First-principles data

Q: What does r2SCANh give for Ag24TeS7Br8 (space group P-1) (spin polarization neglected)?
A: The atomic volume is 23.1 Å³/atom.

Q: What does r2SCAN+rVV10 give for HfW3Cl10 (space group C2/m)?
A: The calculated VBM–CBM gap is 3.19 eV.

Task: estimate the r2SCAN result for PdAg (space group R-3m).
Answer: net magnetization 0.00 Bohr magnetons per atom

Task: estimate the HSE06 result for Ni2CuGe3 (space group P63/mcm).
Answer: E_f -0.15 eV atom⁻¹

Q: What does r2SCAN give for AlB2-type ScZn2 (elements: metals)?
A: The minimum site-exchange energy of two unlike atoms is 2.31 eV.

Task: estimate the r2SCAN result for La3Ga2CrO9 (space group C2).
Answer: atomic volume 11.8 Å³/atom

Task: estimate the HSE06+D3 result for TlYSe2 (space group I4/mcm).
Answer: calculated VBM–CBM gap 1.17 eV

Task: estimate the r2SCAN result for the (101) surface of Be13Al2Si13P28 (space group P1) (remark: may be polar).
Answer: specific surface energy 1.22 J/m^2